compound, symmetry, case, theory, S at carrier concentration 1e+18 cm⁻³ and T = 900 K [μV K⁻¹], S at carrier concentration 1e+19 cm⁻³ and T = 900 K [μV K⁻¹], S at carrier concentration 1e+20 cm⁻³ and T = 900 K [μV K⁻¹], S at carrier concentration 1e+21 cm⁻³ and T = 900 K [μV K⁻¹]
Li2CdSiS4, "Pmn2_1, No. 31", valence-band holes, HSE06 with spin–orbit coupling, 752, 554, 357, 168
SiAsS3, C2/m, electrons, r2SCAN with spin–orbit coupling, -758, -560, -364, -188
ordered AgTe0.5Se0.5, "Cm, No. 8", valence-band holes, HSE06 with spin–orbit coupling, -26, -26, -23, 23
Zr3SnO8, "I-42m, No. 121", valence-band holes, HSE06 with spin–orbit coupling, 882, 684, 486, 290
CaTi2SnO6, "Amm2, No. 38", valence-band holes, r2SCAN with spin–orbit coupling, 702, 504, 307, 127
MgSb2F12, P-1, electrons, HSE06 with spin–orbit coupling, -604, -406, -216, -66
Cu2CdSiSe4, Pmn21, holes, HSE06 with spin–orbit coupling, 683, 486, 297, 143
Ba2InGaS5, "Cmc2_1, No. 36", valence-band holes, HSE06 with spin–orbit coupling, 729, 531, 336, 160